Computed values

According to MACE-MPA-0 (machine-learned potential), the Y-Ni compound Y3Ni (Cmcm, No. 63) (remark: without LO-TO splitting) has a top optical phonon of 151 cm-1.
According to r²SCAN, Mg6Te5Se (C2/m) has a volume of 25 Å³/atom.
According to GGA-PBEsol, the Ni-In-Sn compound Ni9InSn2 (P4/mmm, No. 123) has a net moment of 0.0 μB/atom.
At the MACE-MPA-0 (machine-learned potential) level, the potassium copper zinc oxide KCuZnO2 (C2/m, No. 12) shows an energy of formation of -1.1 eV/atom.
According to LDA, the calcium tin oxide CaSnO3 (P4/mbm, No. 127) (using the CaZrO3 cell parameters) has a mean electron mass of 0.29 m_e.
According to GGA-PBEsol, the lithium mercury gallium selenide LiHg2GaSe4 (I-4, No. 82) has a density of 6.370 g/cm³, a mean distance to the nearest neighbour of 2.497 Å, a lattice constant a of 5.893 Å, a lattice constant c of 11.91 Å and a mean distance from the Ga site to its 4 nearest neighbours of 2.430 Å.
According to GGA-PBEsol, AlCa2O6Sb (Fm-3m, No. 225) has a Poisson's ratio (Hill average) of 0.249, a longitudinal speed of sound in a polycrystal of 8.168 km/s, a transverse speed of sound in a polycrystal of 4.725 km/s and an elastic Debye temperature of 697.3 K.
According to GGA-PBEsol, cubic Al3Pu (+4.5% (001) biaxial strain) has a calculated band gap of 0.0 eV.